First-principles data

## In$_4$Ga$_4$Se$_7$Te (Pm), neutral In vacancy defect ($\mathrm{v_{In}}$) (site 3 of 4), 32-atom cell, from the pure elements
MACE-MPA-0+D3(BJ) (machine-learned potential) results
defect formation energy: 2.00 eV